Simulation summary

Cu(001) on MgO(001) (rock salt structure) / r2SCAN+rVV10 / interfacial distance: 2.56 Å
Rh(111) on HfSiO4(100) (zircon structure) / r2SCAN+rVV10 / interfacial distance: 2.03 Å
film of Cu(001) on BaO-ended cubic perovskite-type BaZrO$_{3}$(001) / r2SCAN+rVV10 / interfacial distance: 2.44 Å
film of Pt(111) on fluorite-type CdF$_{2}$(110) / r2SCAN+rVV10 / interfacial distance: 2.28 Å
film of Ta(110) on rock salt-type LiF(001) / r2SCAN+rVV10 / interfacial distance: 2.44 Å
film of Ni(111) on zircon-type ZrSiO$_{4}$(101) / r2SCAN+rVV10 / interfacial distance: 2.08 Å
film of Pt(001) on TiO$_{2}$(110) (brookite type) / r2SCAN+rVV10 / interfacial distance: 2.02 Å
film of Ag(001) on Hf-ended orthorhombic perovskite-type SrHfO$_{3}$(101) / r2SCAN+rVV10 / interfacial distance: 2.29 Å
film of Ni(001) on M′-fergusonite-type YTaO$_{4}$($\bar{1}$11) / r2SCAN+rVV10 / interfacial distance: 1.86 Å
Ti(0001) on ZrO2-ended BaZrO3(001) (cubic perovskite structure) / r2SCAN+rVV10 / interfacial distance: 1.38 Å
film of Mo(110) on scheelite-type PbWO$_{4}$(101) / r2SCAN+rVV10 / interfacial distance: 2.02 Å
film of Cu(111) on rhombohedral oxyfluoride-type YOF(0001) / r2SCAN+rVV10 / interfacial distance: 2.43 Å
film of Ir(001) on monoclinic tungsten trioxide-type WO$_{3}$($\bar{1}$01) / r2SCAN+rVV10 / interfacial distance: 1.57 Å
film of In(101) on β-YF3-type YF$_{3}$(010) / r2SCAN+rVV10 / interfacial distance: 2.95 Å
film of Rh(001) on Sr-ended orthorhombic perovskite-type SrZrO$_{3}$(010) / r2SCAN+rVV10 / interfacial distance: 2.26 Å
Ir(111) on SrO(001) (rock salt structure) / r2SCAN+rVV10 / interfacial distance: 2.47 Å
film of Ta(110) on rutile-type MgF$_{2}$(100) / r2SCAN+rVV10 / interfacial distance: 2.05 Å
film of Co(0001) on antifluorite-type Na$_{2}$O(111) / r2SCAN+rVV10 / interfacial distance: 2.80 Å
film of Cr(110) on thortveitite-type Sc$_{2}$Si$_{2}$O$_{7}$(110) / r2SCAN+rVV10 / interfacial distance: 1.79 Å
film of In(101) on orthorhombic perovskite-type SrHfO$_{3}$(001) / r2SCAN+rVV10 / interfacial distance: 2.35 Å
Cu(001) on BaSO4(001) (baryte structure) / r2SCAN+rVV10 / interfacial distance: 2.13 Å
film of Cu(111) on matlockite-type LaOBr(001) / r2SCAN+rVV10 / interfacial distance: 2.78 Å
film of Pt(001) on antifluorite-type Li$_{2}$O(110) / r2SCAN+rVV10 / interfacial distance: 2.10 Å
film of NiAl(110) on orthorhombic perovskite-type CaTiO$_{3}$(001) / r2SCAN+rVV10 / interfacial distance: 2.41 Å